Computed values

Within transition-state theory on ωB97M-V//r2SCAN+rVV10, the reaction O-H* + Hf(NMe2)4 → O-Hf(NMe2)3* + HNMe2 (Hf(NMe2)4 = tetrakis(dimethylamido)hafnium) at a full inhibitor layer of (3-aminopropyl)triethoxysilane (bound by APTES + H* → SiC7H18NO2* + C2H6O; 1.4 per nm²), less one molecule per cell, on amorphous SiO2 with 4.1 OH/nm² (1.45 nm² cell, gas at 10 Pa) (remark: not checked against measurements; from a constrained structure, not a true saddle; one patch of a glass that a learned potential made; the slab has a lower form; with estimated vibrations) is found to have a base-10 logarithm of the per-site net rate in s⁻¹ at 150 °C, assuming no competing reactions of 4.1, a base-10 logarithm of the per-site net rate in s⁻¹ at 250 °C, assuming no competing reactions of 4.0 and a base-10 logarithm of the per-site net rate in s⁻¹ at 350 °C, assuming no competing reactions of 3.4. The reaction MoO2Cl2 → MoO2Cl* + Cl* at a full inhibitor layer of acetylacetone (enol) (bound by Hacac + OH* → C5H7O2* + H2O; 3.3 per nm²), less one molecule per cell, on amorphous HfO2 with 6.7 OH per nm² (1.19 nm² cell, gas at 10 Pa) was studied in transition-state theory on ωB97M-V//r2SCAN+rVV10 (remark: not checked against measurements; from a constrained structure, not a true saddle; one patch of a glass that a learned potential made; the product can fall back, so it assumes a further step that takes 1 s; the top may be a constrained point on the way into the layer; with estimated vibrations), where its base-10 logarithm of the per-site net rate in s⁻¹ at 250 °C, assuming no competing reactions equals -2.2, its base-10 logarithm of the per-site net rate in s⁻¹ at 400 °C, assuming no competing reactions equals -3.6 and its base-10 logarithm of the per-site net rate in s⁻¹ at 550 °C, assuming no competing reactions equals -5.4. The reaction Hf(NMe2)4 → C8H23HfN4* + H* (by C-H scission; Hf(NMe2)4 = tetrakis(dimethylamido)hafnium) at a full inhibitor layer of acetic acid (bound by AcOH → C2H3O2* + ½ H2; 6.7 per nm²) on bare Cu(111) surface (1.48 nm² cell, gas at 10 Pa) was studied in transition-state theory on optB88-vdW//r2SCAN+rVV10 (remark: not checked against measurements; assumes that the H is carried off; the inhibitors move aside, over an unknown barrier; with estimated vibrations), where its base-10 logarithm of the per-site net rate in s⁻¹ at 150 °C, assuming no competing reactions equals -12.5, its base-10 logarithm of the per-site net rate in s⁻¹ at 250 °C, assuming no competing reactions equals -11.1 and its base-10 logarithm of the per-site net rate in s⁻¹ at 350 °C, assuming no competing reactions equals -10.2. Within transition-state theory on rev-vdW-DF2//r2SCAN+rVV10, the reaction Mo(CO)6 → Mo(CO)5* + CO* at a full inhibitor layer of CF3COOH (bound by CF3COOH → C2OF3* + O* + ½ H2; 3.4 per nm²) on bare W(110) surface (1.48 nm² cell, gas at 10 Pa) (remark: not checked against measurements; a higher saddle may lie on the way; the inhibitors move aside, over an unknown barrier; the product can fall back, so it assumes a further step that takes 1 s; with estimated vibrations) is found to have a base-10 logarithm of the per-site net rate in s⁻¹ at 150 °C, assuming no competing reactions of -13.1, a base-10 logarithm of the per-site net rate in s⁻¹ at 250 °C, assuming no competing reactions of -13.6 and a base-10 logarithm of the per-site net rate in s⁻¹ at 350 °C, assuming no competing reactions of -13.9. Within transition-state theory on r2SCAN+rVV10, the reaction Ru(dmbd)(CO)3 → Ru(dmbd)(CO)2* + CO (Ru(dmbd)(CO)3 = tricarbonyl(2,3-dimethylbutadiene)ruthenium) on β-Si3N4(0001) with 6.0 OH/nm² and 6.0 NH/nm² (1.50 nm² cell, gas at 10 Pa) (remark: this method missed its lab check on sticking probabilities; the slab has a lower form; with estimated vibrations) is found to have a base-10 logarithm of the per-site net rate in s⁻¹ at 150 °C, assuming no competing reactions of -12.0, a base-10 logarithm of the per-site net rate in s⁻¹ at 250 °C, assuming no competing reactions of -9.9, a base-10 logarithm of the per-site net rate in s⁻¹ at 350 °C, assuming no competing reactions of -8.5 and a base-10 logarithm of the per-site net rate in s⁻¹ at 450 °C, assuming no competing reactions of -7.4. Within transition-state theory on optB88-vdW//r2SCAN+rVV10, the reaction MoCl5 → MoCl4* + Cl* at a full inhibitor layer of CF3COOH (bound by CF3COOH → C2O2F3* + ½ H2; 5.6 per nm²), less one molecule per cell, on clean (100)-oriented TiN surface (1.78 nm² cell, gas at 10 Pa) (remark: not checked against measurements; the product can fall back, so it assumes a further step that takes 1 s; with estimated vibrations) is found to have a base-10 logarithm of the per-site net rate in s⁻¹ at 250 °C, assuming no competing reactions of -3.2, a base-10 logarithm of the per-site net rate in s⁻¹ at 400 °C, assuming no competing reactions of -5.8 and a base-10 logarithm of the per-site net rate in s⁻¹ at 550 °C, assuming no competing reactions of -7.4. Within transition-state theory on r2SCAN+rVV10, the reaction MoCl5 → MoCl4* + Cl* at a full inhibitor layer of butanal (bound by butanal → C4H7O* + ½ H2; 3.8 per nm²) on bare Ru(0001) (1.57 nm² cell, gas at 10 Pa) (remark: not checked against measurements; a higher saddle may lie on the way; from a constrained structure, not a true saddle; the adsorbed precursor is ionized, so this holds only at about one per cell; the inhibitors move aside, over an unknown barrier; the product can fall back, so it assumes a further step that takes 1 s; the top may be a constrained point on the way into the layer; with estimated vibrations) is found to have a base-10 logarithm of the per-site net rate in s⁻¹ at 250 °C, assuming no competing reactions of 4.1, a base-10 logarithm of the per-site net rate in s⁻¹ at 400 °C, assuming no competing reactions of 3.3 and a base-10 logarithm of the per-site net rate in s⁻¹ at 550 °C, assuming no competing reactions of 0.2. The reaction O-H* + Hf(MeCp)2Me(OMe) → O-Hf(MeCp)2Me* + MeOH (Hf(MeCp)2Me(OMe) = methoxo(methyl)bis(methylcyclopentadienyl)hafnium) on amorphous Al2O3 with 7.2 OH/nm² (2.22 nm² cell, gas at 10 Pa) was studied in transition-state theory on ωB97M-V//r2SCAN+rVV10 (remark: r2SCAN+rVV10 missed its lab check on sticking probabilities; a lower path may exist; includes a rearrangement of the surface; one patch of a glass that a learned potential made; the slab has a lower form; with estimated vibrations), where its base-10 logarithm of the per-site net rate in s⁻¹ at 150 °C, assuming no competing reactions equals 3.4, its base-10 logarithm of the per-site net rate in s⁻¹ at 250 °C, assuming no competing reactions equals 2.0, its base-10 logarithm of the per-site net rate in s⁻¹ at 350 °C, assuming no competing reactions equals 0.9 and its base-10 logarithm of the per-site net rate in s⁻¹ at 450 °C, assuming no competing reactions equals 0.2. Within transition-state theory on rev-vdW-DF2//r2SCAN+rVV10, the reaction BuSH → C4H9S* + H* (BuSH = butanethiol) on bare Mo(110) surface (1.12 nm² cell, gas at 10 Pa) (remark: this method missed its lab check on sticking probabilities; with estimated vibrations) is found to have a base-10 logarithm of the per-site net rate in s⁻¹ at 150 °C, assuming no competing reactions of 4.4, a base-10 logarithm of the per-site net rate in s⁻¹ at 250 °C, assuming no competing reactions of 4.4, a base-10 logarithm of the per-site net rate in s⁻¹ at 350 °C, assuming no competing reactions of 4.3 and a base-10 logarithm of the per-site net rate in s⁻¹ at 450 °C, assuming no competing reactions of 4.3.